First-principles data

We ran r2SCAN+DMFT at 600 K, paramagnetic on AgNiO3 in R-3 (double counting: following, bands: r2scan, kelvin: 600) and found that its paramagnetic DMFT band gap is 0.0 eV, its DMFT mass enhancement 1/Z is 1.11, its γ_DMFT per f.u. is 9.8 mJ/(mol K²), its largest long-lived local moment of the paramagnet along a single axis from dynamical mean-field theory is 0.08 Bohr magnetons and its maximum DMFT instantaneous local moment √⟨m_z²⟩ is 1.24 Bohr magnetons. We ran r2SCAN+DMFT at 600 K with a fixed double counting, paramagnetic on tetragonal YScFe2Si2 in P4/nmm (double counting: fixed, bands: r2scan, kelvin: 600) and found that its paramagnetic DMFT band gap is 0.0 eV, its largest long-lived local moment of the paramagnet along a single axis from dynamical mean-field theory is 1.10 Bohr magnetons and its maximum DMFT instantaneous local moment √⟨m_z²⟩ is 2.02 Bohr magnetons. We ran PBEsol+DMFT at 600 K with a fixed double counting, paramagnetic on Cr3Sb in Pm-3n (double counting: fixed, bands: pbesol, kelvin: 600) and found that its paramagnetic DMFT band gap is 0.0 eV, its long-time local moment from DMFT is 4.22 Bohr magnetons and its instantaneous on-site magnetic moment m_inst (DMFT) is 4.32 Bohr magnetons. We ran PBEsol+DMFT at 600 K with a fixed double counting, paramagnetic on orthorhombic La2FeNiSi2 in Pccm (double counting: fixed, kelvin: 600) and found that its paramagnetic DMFT band gap is 0.0 eV, its DMFT mass enhancement 1/Z is 1.60, its γ_DMFT per f.u. is 16.5 mJ/(mol K²), its largest long-lived local moment of the paramagnet along a single axis from dynamical mean-field theory is 0.80 Bohr magnetons and its maximum DMFT instantaneous local moment √⟨m_z²⟩ is 1.90 Bohr magnetons. When tetragonal YZr2NbFe8 in P-4m2 (double counting: fixed, bands: r2scan, kelvin: 600) is calculated with r2SCAN+DMFT at 600 K with a fixed double counting, paramagnetic, the paramagnetic DMFT band gap is 0.0 eV, the largest long-lived local moment of the paramagnet along a single axis from dynamical mean-field theory is 0.89 Bohr magnetons and the maximum DMFT instantaneous local moment √⟨m_z²⟩ is 2.01 Bohr magnetons. When tetragonal Mg15Ni7Al8O15 in P4/mmm (double counting: following, bands: pbesol, kelvin: 600) is calculated with PBEsol+DMFT at 600 K, paramagnetic, the paramagnetic DMFT band gap is 0.0 eV, the DMFT mass enhancement 1/Z is 1.04, the γ_DMFT per f.u. is 8.7 mJ/(mol K²), the largest long-lived local moment of the paramagnet along a single axis from dynamical mean-field theory is 0.03 Bohr magnetons and the maximum DMFT instantaneous local moment √⟨m_z²⟩ is 0.81 Bohr magnetons. When tetragonal LaTiBi in P4/nmm (double counting: fixed, bands: pbesol, kelvin: 600) is calculated with PBEsol+DMFT at 600 K with a fixed double counting, paramagnetic, the paramagnetic DMFT band gap is 0.0 eV, the DMFT mass enhancement 1/Z is 1.38, the γ_DMFT per f.u. is 13.7 mJ/(mol K²), the largest long-lived local moment of the paramagnet along a single axis from dynamical mean-field theory is 0.61 Bohr magnetons and the maximum DMFT instantaneous local moment √⟨m_z²⟩ is 1.78 Bohr magnetons. We ran PBEsol+DMFT at 600 K with a fixed double counting, paramagnetic on cubic InTi2Se4 in Fd-3m (double counting: fixed, bands: pbesol, kelvin: 600) and found that its paramagnetic DMFT band gap is 0.0 eV, its DMFT mass enhancement 1/Z is 2.30, its γ_DMFT per f.u. is 49.8 mJ/(mol K²), its largest long-lived local moment of the paramagnet along a single axis from dynamical mean-field theory is 1.05 Bohr magnetons and its maximum DMFT instantaneous local moment √⟨m_z²⟩ is 1.73 Bohr magnetons.